compound, space group, case, method, remark, formation energy E_f [eV]
GaS3Te4Y8, R-3m, "neutral point defect V_{Y} (3-fold site), 32-atom cell, from the pure elements", HSE, doubtful: it includes the strain energy of another functional's geometry, 1.32